First-principles data

crystal & symmetry & system & theory & remark & result \\
\hline
beta-trisilicon tetranitride & #176 & Mg substitutional on Si complexed with an Al substitutional on Si, charge-state-specific ground-state geometry & DD-r2SCAN & not checked against measurements & Ω$_{rel}$ at q = 0 10.9 Å³ \\
hydroxylated monoclinic HfO2(001), with 7.6 bridging OH per nm² & - & C atom (in C7H11HfN; bonded to 3 H and N; one of 2 alike) of the adsorbed product of the step O-H* + O-Hf(C5H5)(NMe2)2* → (O)2Hf(C5H5)(NMe2)* + HNMe2 (earlier: HfCp(NMe2)3 binds at O-H and loses NMe2 as HNMe2), coverage 0.95 per nm² & PBEsol ΔSCF on r2SCAN+rVV10 geometries & not checked against measurements; the product may have lower forms & XPS C 1s chemical shift referenced to C bonded to 3 H and one N in gaseous tris(dimethylamido)cyclopentadienylhafnium -0.55 eV \\
planar-constrained hexagonal h-AlN with 16.7% of the cations replaced by Mg and 16.7% by Sn & - & unstressed, disorder represented by a single Al$_{32}$Mg$_8$Sn$_8$N$_{48}$ quasirandom cell & HSE06 on r2SCAN+rVV10 geometries & this method missed its lab check & calculated energy band gap (counting any defect levels) 2.5 eV \\
ZrN (zirconium(III) nitride) & #225 & vacancy-mediated Rh diffusion, substituting for Zr, as a complex with a vacant Zr site & r2SCAN & not checked against measurements; activation energies built on it missed their lab check & barrier to long-range 3D migration 2.54 eV; maximum saddle-point energy of the dopant-moving jumps, with the lowest dopant–vacancy pair as zero 2.54 eV \\
zincblende indium monophosphide & - & Ga substitutional on P, charge -1, spin 1/2, about C1 symmetry, nucleus: P with 4 In at 2.55 to 2.62 Å, 4.09 Å from the atom with the most spin & r2SCAN on HSE06 geometries & the isotropic part lacks core polarization & A$_{iso}$(³¹P) 88.2 MHz; b(³¹P) (A∥ = a + 2b) 18.7 MHz \\
hydroxyl-covered wurtzite-type ZnO(0001) bearing 5.6 bridge-bonded OH groups per square nanometer & - & surface Zn atom (bonded to 3 O, and to N of the adsorbate; 1.1 Å below the adsorbate-free surface's top heavy atom) beside the adsorbed product of the step O-H* + Ga(NMe2)3 → O-Ga(NMe2)2* + HNMe2, surface concentration Γ = 0.92 nm⁻² & r2SCAN ΔSCF on r2SCAN+rVV10 geometries & its lab check passed, but had no case like this; the slab has an unscreened polarization field; the slab's own field lowers the top's lines by roughly 0.2 eV against the substrate's; the product may have lower forms; less sure, as electrons probably drifted into a level that the hole pulls down & Zn 2p3/2 binding energy shift relative to the substrate peak 0.24 eV \\
Ir adatom on V(110) & - & - & RPBE & the same calculation in r2SCAN+rVV10 missed its lab check on metal adatoms; the slab's magnetism may be an artefact & adsorption energy relative to the free atom (negative = bound) -7.413 eV \\
H interstitial near the amorphous La$_2$O$_3$/amorphous SiO$_2$ interface & - & amorphous SiO$_2$ layer, 3.5 Å away from interface 2, bonded to 1 oxygen when the charge is +1 and to 1 silicon when it is -1 & HSE06 & one site in one model; one charge is only metastable; not converged with the cell's size; its depth differs with its charge; this method missed its lab check; includes rebonding & mass-weighted structural difference between the equilibrium geometries in charge states +1 and 0 17.2 amu^½ Å \\
AlH2(Me-amd) adsorbed on Al-terminated Ni2Al3(10-11) & - & Me-amd: N,N'-dimethylacetamidinate & detailed balance with unit sticking on optB88-vdW//rev-vdW-DF2 & the same calculation in rev-vdW-DF2 missed its lab check on binding energies & log10 k$_{des}$(200 °C) in s⁻¹ -10.4; log10 k$_{des}$(300 °C) in s⁻¹ -4.9; log10 k$_{des}$(400 °C) in s⁻¹ -1.0 \\
gaseous Zr(MeCp)2(OMe) & - & name: methoxobis(methylcyclopentadienyl)zirconium & G0W0@ωB97X-D3(BJ)//ωB97X-D3(BJ) & not checked against measurements & ionisation energy of occupied level 25, counted from the highest, degenerate levels grouped 34.7 eV; ionisation energy of occupied level 26, counted from the highest, degenerate levels grouped 35.5 eV \\
rhombohedral barium metatitanate & - & Au substitutional on Ba & r2SCAN & - & nearest-neighbour Au–O distance, charge state -1 2.58 Å; Au dopant offset from the lattice site at q = -1 0.28 Å \\
beta-gallium sesquioxide & #12 & Si substitutional on Ga complexed with a Fe substitutional on Ga, charge +1, spin 5/2, on the Ga site with 4 O at a mean 1.84 Å and the Ga site with 6 O at a mean 2.00 Å, about Cs symmetry, nucleus: Si with 4 O at 1.65 Å, part of the defect, 3.29 Å from the atom with the most spin & HSE06 & the isotropic part lacks core polarization & ²⁹Si principal hyperfine coupling constant (smallest in magnitude) -0.15 MHz; ²⁹Si A-tensor principal component of second-largest magnitude -0.44 MHz; ²⁹Si principal hyperfine coupling constant of largest magnitude -1.48 MHz \\
(111) face of bare gold & - & ordered monolayer of the carboxylic acid C7HF5O2 (R-COOH → RCOO* + ½ H2, R = pentafluorophenyl), areal density 2.75 nm⁻², 1-molecule supercell & rev-vdW-DF2 & without the herringbone reconstruction & average number of bonds to the surface 2 per molecule; mean d(O_mol–Au_surf) 2.28 Å \\
hexagonal gallium mononitride & - & Be at an interstitial site complexed with a Li substitutional on Ga, spin state with total moment 1 μB for defect charge +1 and 0 μB for defect charge 0 & HISS & it has rearranged away from the named sites; the same atoms are lower as another defect; such values missed their lab check & classical (Franck-Condon) emission energy for radiative electron capture at charge +1 2.62 eV; vertical hole photoionization energy of the defect in charge state +1 1.44 eV \\
gallium zinc oxide (amorphous, 2 Ga per 1 Zn) & - & H atom (neighbours Ga at 1.58 Å (which has 3 O), Zn at 1.90 Å (3 O); nearest O at 2.49 and 2.65 Å) at an O vacancy with one H 4.1 Å away (charge -1; as H on metal; the missing O was bonded to 2 Ga and 1 Zn; the metals nearest to the vacant site are Zn at 1.3 Å, Ga at 1.4 Å, Ga at 2.5 Å, Ga at 3.3 Å and Ga at 3.7 Å) & LAK on r2SCAN geometries & such values missed their lab check, which had only other elements; a learned potential made the glass; metals trap two of the electrons; includes a lasting rearrangement of the glass & ²H quadrupolar coupling constant (C_Q) 0.074 MHz; asymmetry η$_Q$ of the quadrupole coupling tensor 0.23 \\
amorphous In-Ga-Zn-O (In:Ga:Zn = 3:1:2) & - & O atom (bonded to 3 In and 1 Zn; 3.84 Å from the defect) at interstitial H (charge +1; as a hydroxyl; nearest metals Zn at 2.5 Å, In at 2.5 Å, In at 2.8 Å, In at 2.9 Å and Ga at 2.9 Å) & LAK on r2SCAN geometries & such values missed their lab check; a learned potential made the glass & ¹⁷O NMR quadrupolar coupling parameter C_Q 4.43 MHz \\
bare Pd(111) & - & ordered monolayer of the amine C10H6F17N (R-NH2 → RNH2*, R = 1H,1H,2H,2H-perfluorodecyl), 2.54 molecules per nm², 1 per cell & rev-vdW-DF2 & this kind of calculation missed its lab check; r2SCAN+rVV10's magnetism here may be an artefact; such changes were mostly too negative & ΔΦ -1.31 eV \\
PtF$_6$ (g) + 3 CH$_3$CH(CH$_3$)OH (g) = Pt (s) + 3 CH$_3$C(CH$_3$)O (g) + 6 HF (g) & - & - & ωB97M-V with measured sublimation enthalpies & this method missed its lab check & ΔH$_{rxn}$(298 K) -9.43 eV \\
adsorbed Mn cluster of size n = 4 on Rh(111) & - & most stable isomer not lying flat on the surface & PBEsol & - & d$_{min}$(Mn-Mn) in the cluster 2.37 Å; closest contact with a surface Rh atom 2.42 Å; Bader net charge on the supported cluster (positive = electron-deficient) 1.43 e; sum of the Hirshfeld spin moments of the cluster atoms 7.4 μ_B; E$_{adh}$, frozen free-cluster reference (positive = bound) 9.91 eV \\
Si at the Σ9 (114)[1-10] symmetric tilt grain boundary in fcc Cu & - & substituting for Cu 1.0 Å from the boundary plane, one solute atom per 1.08 nm² & r2SCAN & this method missed its lab check & impurity segregation energy with respect to the substitutional position in bulk Cu (negative = attractive) -0.03 eV \\
InGaZnO$_4$ (indium gallium zinc oxide) & #10 & W substitutional on Ga, row-ordered Ga/Zn, charge state +1, S = 1, approximately Cs symmetry & HSE06 & - & spin population summed over all Ga atoms 0.03 electrons; spin population summed over all In atoms 0.02 electrons; spin population summed over all O atoms 0.45 electrons; spin population summed over all W atoms 1.49 electrons; spin population summed over all Zn atoms 0.02 electrons \\
ordered In$_{0.25}$Al$_{0.75}$As & #215 & vanadium substitutional on In, chemically ordered alloy & DD-RSH-CAM & less sure for a partly filled d or f shell; this method missed its lab check & acceptor ionization energy (−1/0) 1.37 eV; (−1/0) CTL below the CBM 0.89 eV \\
amorphous In-Ga-Zn oxide (In:Ga:Zn = 1:2:1) & - & O atom (bonded to 1 In and 2 Ga; 2.95 Å from the defect) at an O vacancy (charge +2; the missing O was bonded to 2 Ga and 1 Zn; nearest metals Ga at 2.5 Å, Zn at 2.7 Å, Ga at 2.7 Å, Ga at 2.9 Å and Ga at 3.1 Å) & r2SCAN & not checked against measurements; a learned potential made the glass; without the cell's charged background, about 0.2 eV higher per unit of positive charge; with the core hole its sign may differ & O 1s binding energy shift in the initial-state approximation, relative to the O mean in the pristine film -0.02 eV; O 1s binding energy shift in the initial-state approximation, relative to the same atom without the defect 0.20 eV \\
Ni (nickel) & #225 & non-close-packed step running along [11$\bar{2}$] on the (111) surface, 11-fold coordinated Ni atom (neighbors within 2.94 Å) on the stepped (243) surface with 7.3 Å wide terraces and unreconstructed single-layer steps & PBEsol & - & displacement u$_⊥$ from the bulk lattice site (normal to the vicinal plane, positive outwards) 0.04 Å; mean bond-length relaxation (d − d$_{bulk}$)/d$_{bulk}$ -0.2 %; mean energy of the filled d states (E$_F$ set to zero) -2.01 eV; local magnetic moment 0.64 μ_B \\
clean (110) surface of molybdenum & - & C atom (bonded to O and Co) of intact adsorbed Co(CO)3(NO), surface concentration Γ = 0.89 nm⁻² & r2SCAN ΔSCF on r2SCAN+rVV10 geometries & not checked against measurements & C 1s CLS with the bare substrate's work function added, vs. gaseous Co(CO)$_3$(NO) (C site bonded to O and Co) -3.36 eV; initial-state part of the C 1s shift (relative to C bonded to O and Co in gaseous Co(CO)3(NO), after adding the adsorbate-free surface's work function) -0.67 eV; final-state (screening) part of the C 1s shift (relative to C bonded to O and Co in gaseous Co(CO)3(NO), after adding the adsorbate-free surface's work function) -2.69 eV \\
GeS$_2$ in non-crystalline form & - & reaction Ge-S + HBr → Ge-Br + H-S of one molecule with one Ge-S bond, for one 2.35 Å Ge–S bond chosen for its low-energy transition state, attacked Ge coordinated by 2 S, leaving S by 2 Ge, Ge–S–Ge angle 83° & rev-vdW-DF2 on r2SCAN+rVV10 geometries & barely checked against measurements; a learned potential made the glass; probably about 0.2 eV too low, to judge by coupled cluster on molecules; next to no barrier is left with zero-point energy & barrier height from the molecule's lowest-energy configuration adjacent to the bond 0.03 eV \\
α-cristobalite SiO$_2$(101) surface with 4.9 NH$_2$/nm² & - & reaction N-H* + ZrCp(NMe2)3 → N-Zr(C5H5)(NMe2)2* + HNMe2 (first ligand exchange), A$_{cell}$ = 1.63 nm² & rev-vdW-DF2//r2SCAN+rVV10 & not checked against measurements; the surface is metastable, as it has a lower form & energy change on reactant adsorption (adsorbed minus separated) -0.81 eV; final-state energy with the by-product desorbed, referenced to the isolated reactants -0.55 eV; final-state energy with the by-product desorbed, referenced to the isolated reactants (best site found) -0.65 eV; reaction energy from isolated reactants to adsorbed products (before desorption) -0.80 eV; gaseous product desorption energy 0.25 eV \\
Pca2₁ Hf$_{0.75}$Zr$_{0.25}$O$_2$ with 6.25% Al on cation sites, compensated by vacancies on 1.56% of O sites & - & unstressed, one Hf$_{23}$Zr$_7$Al$_2$O$_{63}$ special quasi-random structure, single-domain, long axis labelled 1, positive 3 along the polarization relative to the fluorite parent phase & HSE06 & not checked against measurements & elastic stiffness constant C$_{11}$ 308 GPa; elastic stiffness constant C$_{22}$ 399 GPa; elastic stiffness constant C$_{33}$ 406 GPa; elastic stiffness constant C$_{23}$ 132 GPa; elastic stiffness constant C$_{13}$ 87 GPa; elastic stiffness constant C$_{12}$ 120 GPa \\
In_Hf defect near the interface between amorphous HfO$_2$ and the amorphous In$_3$GaZn$_2$O$_8$ beneath it & - & at a depth of 2.1 Å in amorphous HfO$_2$ from interface 2, 7-fold coordinated by O & HSE06 & one site in one model; this method missed its lab check & isotropic O-17 hyperfine coupling constant of the atom with the largest spin density, charge state 0 -48.0 MHz \\
rutile tin(IV) oxide & - & Zn substitutional on Sn, charge -1, spin 1/2, about Cs symmetry, nucleus: Sn with 6 O at 2.06 to 2.07 Å, 3.72 Å from the atom with the most spin & r2SCAN on HSE06 geometries & the isotropic part lacks core polarization & a$_{iso}$(¹¹⁹Sn) 15.1 MHz; A$_{dip}$(¹¹⁹Sn) (A∥ = A$_{iso}$ + 2A_dip) -0.41 MHz \\
aqueous species GeCl$_2$(OH)⁻ & - & TPY-3 geometry, singlet spin state & ωB97M-V/SMD//B3LYP-D4 with 12 explicit outer waters & - & total charge on the outer waters from IAO population analysis -0.15 e \\
bare Ir(111) & - & ordered monolayer of the thiol C6HF5S (R-SH → RS* + ½ H2, R = pentafluorophenyl), 2.62 molecules per nm², 1 per cell & r2SCAN+rVV10 on rev-vdW-DF2 geometries & not checked against measurements & work function Φ of the uncoated substrate 5.65 eV \\